Relaxed structures from a DFT study of CH4 adsorbed on Si-terminated NbSi2(10-12) precovered with 15.6 Si per nm²

They can include metastable forms and reference structures, such as a clean host or a free molecule. Learned potentials proposed many of the starting structures, and made any amorphous part.

A slab (CH4Nb27Si84), relaxed in rev-vdW-DF2 with the first 45 atoms held:
116
Lattice="14.3393 0 0 -4.658 10.7008 0 0 0 27.5" pbc="T T F"
Si 10.837 1.617 6
Si 6.56 2.243 6.037
Si -0.275 5.184 6
Si 9.787 5.81 6.037
Si 2.952 8.751 6
Si -1.325 9.377 6.037
Si 13.782 0.504 6.487
Si 2.67 4.071 6.487
Si 5.897 7.638 6.487
Nb 8.364 0.541 6.881
Si 4.105 1.081 6.863
Nb 11.592 4.108 6.881
Si 7.332 4.648 6.863
Nb 0.479 7.674 6.881
Si 10.559 8.215 6.863
Nb 0.284 2.986 7.313
Nb 3.511 6.553 7.313
Nb 6.738 10.12 7.313
Nb 1.702 0.082 7.744
Nb 4.929 3.648 7.744
Nb 8.156 7.215 7.744
Si 9.119 3.031 7.763
Si -1.993 6.598 7.763
Si 1.234 10.165 7.763
Si 12.238 1.901 8.138
Si 1.126 5.468 8.138
Si 4.353 9.035 8.138
Si 6.803 2.023 8.588
Si 2.526 2.649 8.626
Si 10.03 5.59 8.588
Si 5.753 6.216 8.626
Si -1.082 9.157 8.588
Si 8.981 9.783 8.626
Si 9.748 0.911 9.076
Si -1.364 4.478 9.076
Si 1.863 8.045 9.076
Nb 4.331 0.947 9.47
Si 0.071 1.487 9.451
Nb 7.558 4.514 9.47
Si 3.298 5.054 9.451
Nb 10.785 8.081 9.47
Si 6.525 8.621 9.451
Nb 10.589 3.393 9.901
Nb -0.523 6.96 9.901
Nb 2.704 10.526 9.901
Nb 12.01 0.49 10.328
Si 5.091 3.442 10.293
Nb 0.882 4.062 10.318
Nb 4.103 7.639 10.348
Si -2.802 10.544 10.333
Si 8.339 7.024 10.358
Si 8.188 2.277 10.7
Si 11.461 5.841 10.734
Si 0.318 9.406 10.709
Si 2.691 2.382 11.135
Si 5.996 6.004 11.14
Si 12.843 3.036 11.174
Si 1.711 6.618 11.159
Si 9.239 9.535 11.187
Si 4.935 10.166 11.169
Si 5.788 1.294 11.603
Si 8.996 4.915 11.649
Si -2.158 8.384 11.681
Si 10.364 1.869 11.947
Nb 0.324 1.373 12.129
Nb 3.562 4.979 12.103
Si -0.722 5.463 12.121
Nb 6.76 8.5 12.076
Si 2.514 9.021 12.101
Nb 3.385 0.209 12.408
Nb 6.544 3.765 12.429
Nb 9.779 7.367 12.637
Si 12.195 0.277 12.903
Si 1.143 3.96 12.903
Nb 11.209 4.368 12.913
Nb 7.979 0.898 13.037
Si 4.231 2.639 12.977
Si 4.38 7.368 12.976
Nb 0.057 8.029 12.962
Si 7.37 6.187 13.306
Si -3.559 9.827 13.295
Si 8.768 3.383 13.597
Si 1.062 10.372 13.572
Si -0.984 3.096 13.718
Si 2.071 6.519 13.723
Si 5.232 10.046 13.673
Si -2.15 6.709 13.778
Si 8.297 8.926 14.226
Si 10.576 1.631 14.406
Si 5.453 4.822 14.544
Si 13.918 0.462 14.714
Si 1.494 2.435 14.815
Si 6.23 2.4 14.793
Si 3.061 4.337 14.759
Si 6.061 8.207 14.838
Si -1.428 9.908 14.876
Si 3.86 1.525 15.023
Si 8.943 6.346 15.233
Si 3.603 7.923 15.242
Si 2.815 10.167 15.434
Si 12.126 4.275 15.489
Si 0.328 6.906 15.467
Si 10.818 7.698 15.511
Si 9.774 4.154 15.551
Si 0.615 9.2 15.734
Si 8.289 1.718 15.921
Si 6.683 6.304 16.07
Si -0.599 2.425 16.158
Si -3.409 9.957 16.188
Si 2.437 6.088 16.295
Si -1.739 6.342 16.511
H 11.165 0.233 17.3
H 7.771 9.698 17.612
H 6.051 9.335 17.973
C 6.821 10.119 17.967
H 6.951 10.509 18.983

A slab (CH4Nb27Si84), relaxed in rev-vdW-DF2 with the first 45 atoms held:
116
Lattice="14.3393 0 0 -4.658 10.7008 0 0 0 27.5" pbc="T T F"
Si 10.837 1.617 6
Si 6.56 2.243 6.037
Si -0.275 5.184 6
Si 9.787 5.81 6.037
Si 2.952 8.751 6
Si -1.325 9.377 6.037
Si 13.782 0.504 6.487
Si 2.67 4.071 6.487
Si 5.897 7.638 6.487
Nb 8.364 0.541 6.881
Si 4.105 1.081 6.863
Nb 11.592 4.108 6.881
Si 7.332 4.648 6.863
Nb 0.479 7.674 6.881
Si 10.559 8.215 6.863
Nb 0.284 2.986 7.313
Nb 3.511 6.553 7.313
Nb 6.738 10.12 7.313
Nb 1.702 0.082 7.744
Nb 4.929 3.648 7.744
Nb 8.156 7.215 7.744
Si 9.119 3.031 7.763
Si -1.993 6.598 7.763
Si 1.234 10.165 7.763
Si 12.238 1.901 8.138
Si 1.126 5.468 8.138
Si 4.353 9.035 8.138
Si 6.803 2.023 8.588
Si 2.526 2.649 8.626
Si 10.03 5.59 8.588
Si 5.753 6.216 8.626
Si -1.082 9.157 8.588
Si 8.981 9.783 8.626
Si 9.748 0.911 9.076
Si -1.364 4.478 9.076
Si 1.863 8.045 9.076
Nb 4.331 0.947 9.47
Si 0.071 1.487 9.451
Nb 7.558 4.514 9.47
Si 3.298 5.054 9.451
Nb 10.785 8.081 9.47
Si 6.525 8.621 9.451
Nb 10.589 3.393 9.901
Nb -0.523 6.96 9.901
Nb 2.704 10.526 9.901
Nb 12.004 0.493 10.346
Si 5.1 3.447 10.306
Nb 0.887 4.066 10.311
Nb 4.103 7.639 10.341
Si -2.808 10.546 10.322
Si 8.329 7.029 10.363
Si 8.227 2.256 10.699
Si 11.459 5.859 10.714
Si 0.32 9.402 10.708
Si 2.688 2.396 11.129
Si 12.84 3.037 11.137
Si 5.998 6 11.148
Si 1.715 6.633 11.174
Si 9.219 9.53 11.183
Si 4.923 10.175 11.294
Si 5.779 1.296 11.595
Si 8.977 4.927 11.635
Si -2.166 8.387 11.671
Nb 6.775 8.468 12.03
Nb 0.324 1.381 12.13
Si 10.397 1.911 12.088
Nb 3.582 5.008 12.13
Si -0.717 5.464 12.111
Si 2.535 9.05 12.106
Nb 3.358 0.214 12.388
Nb 6.549 3.731 12.457
Nb 9.786 7.353 12.648
Nb 11.205 4.41 12.846
Si 12.088 0.27 12.939
Si 1.094 3.964 12.9
Nb 7.932 0.88 13.016
Si 4.211 2.641 12.975
Si 4.396 7.485 12.959
Nb 0.038 8.027 12.964
Si 7.371 6.168 13.304
Si -3.577 9.835 13.28
Si 8.874 3.262 13.487
Si 1.016 10.364 13.527
Si -1.089 3.006 13.644
Si 2.102 6.593 13.737
Si -2.147 6.703 13.777
Si 8.251 8.883 14.187
Si 10.103 0.057 14.29
Si 5.372 4.902 14.469
Si 13.85 0.426 14.703
Si 2.966 4.392 14.737
Si 5.905 8.431 14.727
Si 6.115 2.423 14.833
Si 1.464 2.452 14.783
Si -1.508 9.886 14.84
Si 3.755 1.5 14.982
Si 8.853 6.255 15.276
Si 3.509 8.068 15.263
Si 9.913 4.115 15.413
Si 12.237 4.271 15.402
Si 2.601 10.317 15.415
Si 0.301 6.864 15.46
Si 10.734 7.625 15.452
Si 9.151 1.831 15.553
Si 0.509 9.146 15.685
Si 6.526 6.466 15.971
Si -0.573 2.384 16.157
Si -3.489 9.886 16.155
Si 2.442 6.151 16.304
Si -1.755 6.314 16.522
Si 7.206 1.574 16.876
H 11.579 0.254 17.59
H 7.729 9.356 17.583
H 5.982 9.477 17.974
C 6.959 9.969 18.071
H 7.206 10.087 19.133

A slab (CH4Nb27Si84), relaxed in rev-vdW-DF2 with the first 45 atoms held:
116
Lattice="14.3393 0 0 -4.658 10.7008 0 0 0 27.5" pbc="T T F"
Si 10.837 1.617 6
Si 6.56 2.243 6.037
Si -0.275 5.184 6
Si 9.787 5.81 6.037
Si 2.952 8.751 6
Si -1.325 9.377 6.037
Si 13.782 0.504 6.487
Si 2.67 4.071 6.487
Si 5.897 7.638 6.487
Nb 8.364 0.541 6.881
Si 4.105 1.081 6.863
Nb 11.592 4.108 6.881
Si 7.332 4.648 6.863
Nb 0.479 7.674 6.881
Si 10.559 8.215 6.863
Nb 0.284 2.986 7.313
Nb 3.511 6.553 7.313
Nb 6.738 10.12 7.313
Nb 1.702 0.082 7.744
Nb 4.929 3.648 7.744
Nb 8.156 7.215 7.744
Si 9.119 3.031 7.763
Si -1.993 6.598 7.763
Si 1.234 10.165 7.763
Si 12.238 1.901 8.138
Si 1.126 5.468 8.138
Si 4.353 9.035 8.138
Si 6.803 2.023 8.588
Si 2.526 2.649 8.626
Si 10.03 5.59 8.588
Si 5.753 6.216 8.626
Si -1.082 9.157 8.588
Si 8.981 9.783 8.626
Si 9.748 0.911 9.076
Si -1.364 4.478 9.076
Si 1.863 8.045 9.076
Nb 4.331 0.947 9.47
Si 0.071 1.487 9.451
Nb 7.558 4.514 9.47
Si 3.298 5.054 9.451
Nb 10.785 8.081 9.47
Si 6.525 8.621 9.451
Nb 10.589 3.393 9.901
Nb -0.523 6.96 9.901
Nb 2.704 10.526 9.901
Nb 12.01 0.49 10.328
Si 5.091 3.442 10.294
Nb 0.882 4.062 10.317
Nb 4.104 7.639 10.347
Si -2.802 10.544 10.333
Si 8.339 7.024 10.358
Si 8.188 2.277 10.7
Si 11.461 5.842 10.734
Si 0.317 9.406 10.709
Si 2.691 2.382 11.136
Si 5.995 6.003 11.141
Si 12.843 3.036 11.174
Si 1.712 6.618 11.159
Si 9.239 9.535 11.187
Si 4.935 10.166 11.168
Si 5.787 1.294 11.603
Si 8.996 4.915 11.649
Si -2.158 8.384 11.681
Si 10.364 1.869 11.947
Nb 0.324 1.373 12.13
Nb 3.561 4.979 12.102
Si -0.722 5.463 12.12
Nb 6.76 8.5 12.075
Si 2.515 9.021 12.101
Nb 3.385 0.21 12.408
Nb 6.544 3.765 12.431
Nb 9.779 7.368 12.637
Si 12.194 0.276 12.903
Si 1.143 3.961 12.903
Nb 11.21 4.369 12.912
Nb 7.979 0.898 13.037
Si 4.23 2.64 12.977
Si 4.378 7.367 12.975
Nb 0.057 8.029 12.962
Si 7.37 6.187 13.306
Si -3.56 9.827 13.295
Si 8.769 3.382 13.597
Si 1.062 10.372 13.571
Si -0.984 3.096 13.717
Si 2.072 6.516 13.723
Si 5.232 10.044 13.672
Si -2.149 6.71 13.777
Si 8.295 8.926 14.227
Si 10.573 1.629 14.406
Si 5.462 4.816 14.554
Si 13.918 0.462 14.714
Si 1.495 2.439 14.814
Si 6.231 2.396 14.795
Si 3.069 4.338 14.761
Si 6.058 8.201 14.836
Si -1.43 9.909 14.877
Si 3.86 1.525 15.024
Si 8.944 6.348 15.232
Si 3.602 7.922 15.243
Si 2.812 10.165 15.435
Si 12.125 4.273 15.489
Si 0.328 6.904 15.465
Si 10.82 7.697 15.511
Si 9.773 4.155 15.551
Si 0.613 9.198 15.732
Si 8.289 1.713 15.924
Si 6.687 6.305 16.075
Si -0.595 2.424 16.159
Si -3.411 9.957 16.189
Si 2.437 6.087 16.296
Si -1.739 6.339 16.511
H 11.265 0.251 17.224
H 7.791 9.666 17.63
H 6.042 9.412 17.946
C 6.854 10.152 17.934
H 6.972 10.58 18.937

A slab (CH4Nb27Si84), relaxed in rev-vdW-DF2 with the first 45 atoms held:
116
Lattice="14.3393 0 0 -4.658 10.7008 0 0 0 27.5" pbc="T T F"
Si 10.837 1.617 6
Si 6.56 2.243 6.037
Si -0.275 5.184 6
Si 9.787 5.81 6.037
Si 2.952 8.751 6
Si -1.325 9.377 6.037
Si 13.782 0.504 6.487
Si 2.67 4.071 6.487
Si 5.897 7.638 6.487
Nb 8.364 0.541 6.881
Si 4.105 1.081 6.863
Nb 11.592 4.108 6.881
Si 7.332 4.648 6.863
Nb 0.479 7.674 6.881
Si 10.559 8.215 6.863
Nb 0.284 2.986 7.313
Nb 3.511 6.553 7.313
Nb 6.738 10.12 7.313
Nb 1.702 0.082 7.744
Nb 4.929 3.648 7.744
Nb 8.156 7.215 7.744
Si 9.119 3.031 7.763
Si -1.993 6.598 7.763
Si 1.234 10.165 7.763
Si 12.238 1.901 8.138
Si 1.126 5.468 8.138
Si 4.353 9.035 8.138
Si 6.803 2.023 8.588
Si 2.526 2.649 8.626
Si 10.03 5.59 8.588
Si 5.753 6.216 8.626
Si -1.082 9.157 8.588
Si 8.981 9.783 8.626
Si 9.748 0.911 9.076
Si -1.364 4.478 9.076
Si 1.863 8.045 9.076
Nb 4.331 0.947 9.47
Si 0.071 1.487 9.451
Nb 7.558 4.514 9.47
Si 3.298 5.054 9.451
Nb 10.785 8.081 9.47
Si 6.525 8.621 9.451
Nb 10.589 3.393 9.901
Nb -0.523 6.96 9.901
Nb 2.704 10.526 9.901
Nb 12.004 0.493 10.346
Si 5.1 3.447 10.306
Nb 0.887 4.066 10.311
Nb 4.103 7.639 10.341
Si -2.808 10.546 10.322
Si 8.328 7.029 10.363
Si 8.227 2.256 10.699
Si 11.459 5.859 10.714
Si 0.32 9.402 10.708
Si 2.688 2.396 11.129
Si 12.84 3.037 11.137
Si 5.998 6 11.148
Si 1.715 6.633 11.174
Si 9.219 9.53 11.183
Si 4.923 10.175 11.294
Si 5.779 1.296 11.595
Si 8.977 4.927 11.635
Si -2.166 8.387 11.671
Nb 6.775 8.468 12.03
Nb 0.324 1.381 12.13
Si 10.397 1.911 12.088
Nb 3.582 5.008 12.13
Si -0.717 5.464 12.111
Si 2.535 9.05 12.106
Nb 3.358 0.214 12.388
Nb 6.549 3.731 12.457
Nb 9.786 7.353 12.648
Nb 11.205 4.41 12.846
Si 12.088 0.27 12.939
Si 1.094 3.964 12.9
Nb 7.932 0.88 13.016
Si 4.211 2.641 12.975
Si 4.396 7.485 12.959
Nb 0.038 8.027 12.964
Si 7.371 6.168 13.304
Si -3.577 9.835 13.28
Si 8.874 3.262 13.487
Si 1.016 10.364 13.527
Si -1.09 3.006 13.644
Si 2.102 6.593 13.737
Si -2.147 6.703 13.777
Si 8.251 8.883 14.187
Si 10.103 0.057 14.29
Si 5.372 4.901 14.469
Si 13.85 0.426 14.704
Si 2.966 4.392 14.737
Si 5.905 8.431 14.727
Si 6.115 2.424 14.833
Si 1.464 2.453 14.783
Si -1.508 9.886 14.84
Si 3.755 1.501 14.982
Si 8.853 6.255 15.276
Si 3.509 8.069 15.263
Si 9.914 4.115 15.413
Si 12.237 4.271 15.402
Si 2.601 10.317 15.415
Si 0.301 6.864 15.46
Si 10.734 7.625 15.452
Si 9.152 1.831 15.553
Si 0.509 9.147 15.685
Si 6.527 6.466 15.971
Si -0.573 2.384 16.158
Si -3.489 9.886 16.155
Si 2.442 6.152 16.304
Si -1.755 6.314 16.522
Si 7.206 1.575 16.876
H 11.569 0.24 17.577
H 7.73 9.347 17.595
H 5.986 9.463 17.998
C 6.96 9.964 18.077
H 7.214 10.105 19.134

A slab (CH4Nb27Si84), relaxed in rev-vdW-DF2 with the first 45 atoms held:
116
Lattice="14.3393 0 0 -4.658 10.7008 0 0 0 27.5" pbc="T T F"
Si 10.837 1.617 6
Si 6.56 2.243 6.037
Si -0.275 5.184 6
Si 9.787 5.81 6.037
Si 2.952 8.751 6
Si -1.325 9.377 6.037
Si 13.782 0.504 6.487
Si 2.67 4.071 6.487
Si 5.897 7.638 6.487
Nb 8.364 0.541 6.881
Si 4.105 1.081 6.863
Nb 11.592 4.108 6.881
Si 7.332 4.648 6.863
Nb 0.479 7.674 6.881
Si 10.559 8.215 6.863
Nb 0.284 2.986 7.313
Nb 3.511 6.553 7.313
Nb 6.738 10.12 7.313
Nb 1.702 0.082 7.744
Nb 4.929 3.648 7.744
Nb 8.156 7.215 7.744
Si 9.119 3.031 7.763
Si -1.993 6.598 7.763
Si 1.234 10.165 7.763
Si 12.238 1.901 8.138
Si 1.126 5.468 8.138
Si 4.353 9.035 8.138
Si 6.803 2.023 8.588
Si 2.526 2.649 8.626
Si 10.03 5.59 8.588
Si 5.753 6.216 8.626
Si -1.082 9.157 8.588
Si 8.981 9.783 8.626
Si 9.748 0.911 9.076
Si -1.364 4.478 9.076
Si 1.863 8.045 9.076
Nb 4.331 0.947 9.47
Si 0.071 1.487 9.451
Nb 7.558 4.514 9.47
Si 3.298 5.054 9.451
Nb 10.785 8.081 9.47
Si 6.525 8.621 9.451
Nb 10.589 3.393 9.901
Nb -0.523 6.96 9.901
Nb 2.704 10.526 9.901
Nb 12.01 0.49 10.328
Si 5.091 3.442 10.294
Nb 0.882 4.062 10.317
Nb 4.104 7.639 10.347
Si -2.802 10.544 10.333
Si 8.339 7.024 10.358
Si 8.189 2.277 10.7
Si 11.461 5.842 10.734
Si 0.318 9.406 10.709
Si 2.691 2.382 11.136
Si 5.995 6.003 11.141
Si 12.843 3.036 11.174
Si 1.711 6.618 11.159
Si 9.239 9.535 11.187
Si 4.936 10.166 11.168
Si 5.787 1.294 11.603
Si 8.996 4.915 11.649
Si -2.158 8.384 11.681
Si 10.364 1.87 11.948
Nb 0.324 1.373 12.129
Nb 3.561 4.979 12.102
Si -0.722 5.463 12.12
Nb 6.759 8.499 12.075
Si 2.515 9.021 12.101
Nb 3.385 0.21 12.408
Nb 6.544 3.765 12.431
Nb 9.779 7.368 12.636
Si 12.193 0.276 12.904
Si 1.143 3.961 12.903
Nb 11.21 4.369 12.912
Nb 7.979 0.898 13.037
Si 4.231 2.64 12.978
Si 4.378 7.367 12.975
Nb 0.057 8.028 12.962
Si 7.37 6.187 13.306
Si -3.56 9.827 13.295
Si 8.769 3.382 13.597
Si 1.062 10.372 13.571
Si -0.984 3.095 13.717
Si 2.072 6.516 13.723
Si 5.231 10.043 13.671
Si -2.149 6.71 13.777
Si 8.295 8.925 14.226
Si 10.572 1.627 14.408
Si 5.462 4.815 14.554
Si 13.918 0.462 14.714
Si 1.495 2.44 14.816
Si 6.232 2.395 14.795
Si 3.07 4.338 14.761
Si 6.058 8.202 14.836
Si -1.429 9.908 14.876
Si 3.86 1.525 15.024
Si 8.945 6.349 15.233
Si 3.602 7.921 15.243
Si 2.813 10.164 15.435
Si 12.126 4.272 15.489
Si 0.328 6.903 15.465
Si 10.822 7.697 15.512
Si 9.774 4.156 15.55
Si 0.613 9.197 15.732
Si 8.291 1.711 15.924
Si 6.687 6.305 16.074
Si -0.596 2.423 16.16
Si -3.41 9.958 16.188
Si 2.437 6.086 16.296
Si -1.738 6.339 16.511
H 11.249 0.238 17.261
H 7.817 9.678 17.618
C 6.873 10.13 17.95
H 6.083 9.367 17.961
H 6.999 10.54 18.96
